r²SCAN with HSE06 band edges run on B₂AsP (P-4m2, No. 115), As_B finished: E(+1/+2) - E_VBM = 0.85 eV, E_CBM - E(+1/+2) = 0.96 eV, E(0/+1) - E_VBM = 1.38 eV, E_CBM - E(0/+1) = 0.43 eV
HSE06 run on Ag₂GeS₃ (Cmc2₁, No. 36), F_S, site 8b at 0.16 0.2 0.39 finished: E(-1/+1) - E_VBM = 1.34 eV, E_CBM - E(-1/+1) = 0.29 eV
HSE06 run on ScInO₃ (R-3, No. 148), Scᵢ (remark: further charges may be stable) finished: E(+2/+3) - E_VBM = 3.99 eV, E_CBM - E(+2/+3) = 0.88 eV, E(+1/+2) - E_VBM = 4.60 eV, E_CBM - E(+1/+2) = 0.27 eV
DD-RSH-CAM run on K₂Te (Fm-3m, No. 225), Kᵢ finished: E(0/+1) - E_VBM = 4.09 eV, E_CBM - E(0/+1) = 0.14 eV
HSE06 run on cordierite (Al4Mg2Si5O18), Mg-site Sm (remark: 4f levels left out) finished: E(0/+1) - E_VBM = 5.68 eV, E_CBM - E(0/+1) = 1.04 eV
HSE06 run on rutile SnO₂ (P4₂/mnm, No. 136), C_O (remark: C_O(+4) may not be converged; the host may rearrange around C_O(+4)) finished: E(+2/+4) - E_VBM = 1.46 eV, E_CBM - E(+2/+4) = 1.38 eV
HSE06 run on Cd2OSe (I-42d), Ce on Cd's site (remark: further charges may be stable) finished: E(+1/+2) - E_VBM = 0.41 eV, E_CBM - E(+1/+2) = 0.42 eV
r²SCAN with HSE06 band edges run on tetragonal YPO₄, F_O finished: E(-1/+1) - E_VBM = 4.74 eV, E_CBM - E(-1/+1) = 3.08 eV
r²SCAN with HSE06 band edges run on M-type HoTaO₄, Co_Ta (remark: 4f levels left out) finished: E(-2/-1) - E_VBM = 2.41 eV, E_CBM - E(-2/-1) = 3.30 eV, E(-3/-2) - E_VBM = 3.59 eV, E_CBM - E(-3/-2) = 2.12 eV
HSE06 run on InGaZnO₄ (P2/m, No. 10), (Mg_Zn–V_Zn) defect complex, an ordered alloy (remark: the host may rearrange around Mg_Zn–v_Zn(+1); a lower state of Mg_Zn–v_Zn(+1) may be missing) finished: E(-2/+1) - E_VBM = 1.20 eV, E_CBM - E(-2/+1) = 1.78 eV
r²SCAN+rVV10 with HSE06 band edges run on RbAuBr4 (P21/c), interstitial Br finished: E(0/+1) - E_VBM = 1.10 eV, E_CBM - E(0/+1) = 1.34 eV, E(-1/0) - E_VBM = 1.76 eV, E_CBM - E(-1/0) = 0.67 eV
r²SCAN with HSE06 band edges run on Na₃SbO₃ (I-43m, No. 217), Sb_Na finished: E(+1/+2) - E_VBM = 1.13 eV, E_CBM - E(+1/+2) = 2.96 eV, E(0/+1) - E_VBM = 2.05 eV, E_CBM - E(0/+1) = 2.04 eV, E(-1/0) - E_VBM = 3.14 eV, E_CBM - E(-1/0) = 0.95 eV